Simulation summary

| Compound | Symmetry | Theory | Result |
|---|---|---|---|
| chalcopyrite MgSnSb2 | - | DFT (PBEsol) | average volume per atom 34.3 Å^3/atom |
| AgRhCo | #25 | DFT (PBEsol) | calculated band gap 0.00 eV |